Computed values

amorphous In-Zn oxide (In:Zn = 5:1), O atom (neighbours In at 2.11 Å (which has 5 O), In at 2.16 Å (6 O), In at 2.31 Å (6 O), In at 2.36 Å (6 O)), defect-free, quenched sample 3, 1 eV broadening, energy scale calibrated to ZnO's measured peak | r²SCAN with half a core hole (remark: not checked against measurements; a learned potential made the glass) | absolute height of the 1st of 2 peaks in the oxygen K-edge absorption spectrum 1.19 Mb | cross section at the 2nd of 2 maxima in the O K-edge NEXAFS 1.03 Mb
a-InGaZnO (In:Ga:Zn = 1:4:1), O atom (neighbours Ga at 1.80 Å (which has 4 O), Ga at 1.85 Å (4 O), In at 2.31 Å (6 O)), quenched structure 6, no defects, broadening of 1 eV, energy axis shifted so the ZnO peak matches experiment | r²SCAN with a full core hole (remark: not checked against measurements; a learned potential made the glass) | absolute height of the 1st of 4 peaks in the oxygen K-edge absorption spectrum 0.98 Mb | cross section at the 2nd of 4 maxima in the O K-edge NEXAFS 0.89 Mb | oxygen K-edge X-ray absorption cross section at peak 3 of 4 0.84 Mb | oxygen K-edge X-ray absorption cross section at peak 4 of 4 0.51 Mb
amorphous InGaZnO4 (cooled at 270 K/ps), O atom (of a hydroxyl; neighbours In at 2.16 Å (which has 6 O), In at 2.25 Å (6 O), Zn at 2.26 Å (5 O), Zn at 2.45 Å (5 O); H at 0.969 Å; 0.97 Å from the defect) at interstitial H (charge +1; as a hydroxyl; nearest metals In at 2.5 Å, Zn at 2.5 Å, Zn at 2.7 Å, Zn at 2.7 Å and In at 2.7 Å), 1 eV broadening, energy scale calibrated to ZnO's measured peak | r²SCAN with a full core hole (remark: not checked against measurements; a learned potential made the glass) | absolute height of the 1st of 2 peaks in the oxygen K-edge absorption spectrum 1.41 Mb | cross section at the 2nd of 2 maxima in the O K-edge NEXAFS 0.88 Mb
a-InGaZnO (In:Ga:Zn = 1:3:2), O atom (of a hydroxyl; neighbours Ga at 1.91 Å (which has 4 O), Zn at 2.02 Å (4 O), In at 2.53 Å (5 O); H at 0.975 Å; 0.98 Å from the defect) at interstitial H (charge +1; as a hydroxyl; nearest metals Ga at 2.4 Å, Zn at 2.5 Å, Ga at 2.9 Å, In at 3.0 Å and In at 3.0 Å), spectral broadening 1 eV, measured ZnO peak used as the energy calibration standard | LAK with a full core hole on r²SCAN geometries (remark: not checked against measurements; a learned potential made the glass) | O K-edge XAS cross section at the maximum of the sole peak 1.63 Mb
a-InGaZnO (In:Ga:Zn = 2:3:1), O atom (of a hydroxyl; neighbours In at 2.20 Å (which has 6 O), In at 2.24 Å (5 O), In at 2.26 Å (5 O); H at 0.980 Å; 0.98 Å from the defect) at interstitial H (charge +1; as a hydroxyl; nearest metals Zn at 2.5 Å, Ga at 2.6 Å, In at 2.6 Å, In at 2.7 Å and In at 2.7 Å), spectral broadening 1 eV, measured ZnO peak used as the energy calibration standard | r²SCAN with half a core hole (remark: not checked against measurements; a learned potential made the glass) | absolute height of the 1st of 2 peaks in the oxygen K-edge absorption spectrum 0.78 Mb | cross section at the 2nd of 2 maxima in the O K-edge NEXAFS 1.80 Mb
a-InGaZnO (In:Ga:Zn = 2:2:1), O atom (neighbours Ga at 1.96 Å (which has 4 O), Zn at 2.01 Å (4 O), Zn at 2.09 Å (4 O), In at 2.14 Å (5 O)), quenched structure 5, no defects, broadening of 1 eV, energy axis shifted so the ZnO peak matches experiment | r²SCAN with half a core hole (remark: not checked against measurements; a learned potential made the glass) | absolute height of the 1st of 3 peaks in the oxygen K-edge absorption spectrum 1.65 Mb | cross section at the 2nd of 3 maxima in the O K-edge NEXAFS 1.10 Mb | oxygen K-edge X-ray absorption cross section at peak 3 of 3 0.42 Mb
a-In-Ga-O (cation ratio In:Ga = 1:1), O atom (neighbours Ga at 1.88 Å (which has 4 O), Ga at 2.00 Å (6 O), In at 2.27 Å (6 O), In at 2.43 Å (6 O)), quenched structure 6, no defects, broadening of 1 eV, energy axis shifted so the ZnO peak matches experiment | LAK with a full core hole on r²SCAN geometries (remark: not checked against measurements; a learned potential made the glass) | absolute height of the 1st of 2 peaks in the oxygen K-edge absorption spectrum 1.01 Mb | cross section at the 2nd of 2 maxima in the O K-edge NEXAFS 0.88 Mb
a-InGaZnO (In:Ga:Zn = 3:2:1), O atom (neighbours Ga at 1.83 Å (which has 4 O), Zn at 1.94 Å (4 O), In at 2.35 Å (6 O), In at 2.50 Å (6 O); 2.53 Å from the defect) at an O vacancy (charge +2; the missing O was bonded to 2 In and 1 Ga; nearest metals Ga at 2.3 Å, In at 2.5 Å, In at 2.6 Å, Zn at 2.9 Å and In at 3.1 Å), spectral broadening 1 eV, measured ZnO peak used as the energy calibration standard | LAK with a full core hole on r²SCAN geometries (remark: not checked against measurements; a learned potential made the glass) | absolute height of the 1st of 2 peaks in the oxygen K-edge absorption spectrum 1.10 Mb | cross section at the 2nd of 2 maxima in the O K-edge NEXAFS 0.44 Mb
amorphous In-Ga oxide (In:Ga = 1:2), O atom (neighbours In at 2.11 Å (which has 5 O), Ga at 2.14 Å (5 O), In at 2.18 Å (6 O), In at 2.19 Å (5 O)), defect-free, quenched sample 5, 1 eV broadening, energy scale calibrated to ZnO's measured peak | r²SCAN with half a core hole (remark: not checked against measurements; a learned potential made the glass) | absolute height of the 1st of 4 peaks in the oxygen K-edge absorption spectrum 1.24 Mb | cross section at the 2nd of 4 maxima in the O K-edge NEXAFS 0.87 Mb | oxygen K-edge X-ray absorption cross section at peak 3 of 4 1.14 Mb | oxygen K-edge X-ray absorption cross section at peak 4 of 4 0.42 Mb
a-InGaZnO (In:Ga:Zn = 3:1:1), O atom (neighbours In at 2.05 Å (which has 6 O), In at 2.12 Å (6 O), In at 2.15 Å (6 O), In at 2.53 Å (6 O)), quenched structure 7, no defects, broadening of 1 eV, energy axis shifted so the ZnO peak matches experiment | r²SCAN with a full core hole (remark: not checked against measurements; a learned potential made the glass) | absolute height of the 1st of 2 peaks in the oxygen K-edge absorption spectrum 1.15 Mb | cross section at the 2nd of 2 maxima in the O K-edge NEXAFS 0.85 Mb
a-In-Zn-O (cation ratio In:Zn = 1:5), O atom (neighbours Zn at 1.88 Å (which has 3 O), Zn at 1.90 Å (4 O), Zn at 1.92 Å (4 O); 3.35 Å from the defect) at an O vacancy (charge 0; the missing O was bonded to 4 Zn; nearest metals Zn at 1.6 Å, Zn at 1.7 Å, Zn at 1.8 Å, Zn at 2.0 Å and Zn at 3.4 Å), spectral broadening 1 eV, measured ZnO peak used as the energy calibration standard | r²SCAN with a full core hole (remark: not checked against measurements; a learned potential made the glass) | absolute height of the 1st of 4 peaks in the oxygen K-edge absorption spectrum 0.69 Mb | cross section at the 2nd of 4 maxima in the O K-edge NEXAFS 0.83 Mb | oxygen K-edge X-ray absorption cross section at peak 3 of 4 0.42 Mb | oxygen K-edge X-ray absorption cross section at peak 4 of 4 0.42 Mb
amorphous Ga-Zn oxide (Ga:Zn = 1:1), O atom (neighbours Zn at 1.86 Å (which has 5 O), Ga at 1.88 Å (5 O), Zn at 1.94 Å (5 O)), defect-free, quenched sample 8, 1 eV broadening, energy scale calibrated to ZnO's measured peak | r²SCAN with half a core hole (remark: not checked against measurements; a learned potential made the glass) | absolute height of the 1st of 2 peaks in the oxygen K-edge absorption spectrum 1.12 Mb | cross section at the 2nd of 2 maxima in the O K-edge NEXAFS 0.51 Mb
a-Ga-Zn-O (cation ratio Ga:Zn = 2:1), O atom (neighbours Ga at 1.89 Å (which has 4 O), Ga at 1.91 Å (4 O), Ga at 1.96 Å (5 O); 2.47 Å from the defect) at an O vacancy (charge +2; the missing O was bonded to 3 Ga; nearest metals Ga at 2.2 Å, Ga at 2.2 Å, Ga at 2.8 Å, Ga at 3.3 Å and Zn at 3.4 Å), spectral broadening 1 eV, measured ZnO peak used as the energy calibration standard | r²SCAN with a full core hole (remark: not checked against measurements; a learned potential made the glass; includes a lasting rearrangement of the glass) | absolute height of the 1st of 3 peaks in the oxygen K-edge absorption spectrum 0.91 Mb | cross section at the 2nd of 3 maxima in the O K-edge NEXAFS 0.95 Mb | oxygen K-edge X-ray absorption cross section at peak 3 of 3 0.69 Mb
amorphous In-Ga-Zn oxide (In:Ga:Zn = 1:1:2), O atom (neighbours Zn at 1.98 Å (which has 4 O), Zn at 2.00 Å (4 O), In at 2.15 Å (5 O), In at 2.25 Å (6 O); 2.56 Å from the defect) at an O vacancy (charge 0; the missing O was bonded to 1 In and 2 Zn; nearest metals Zn at 1.6 Å, Zn at 1.6 Å, In at 2.1 Å, Zn at 2.8 Å and In at 3.0 Å), 1 eV broadening, energy scale calibrated to ZnO's measured peak | r²SCAN with half a core hole (remark: not checked against measurements; a learned potential made the glass) | absolute height of the 1st of 2 peaks in the oxygen K-edge absorption spectrum 0.78 Mb | cross section at the 2nd of 2 maxima in the O K-edge NEXAFS 1.04 Mb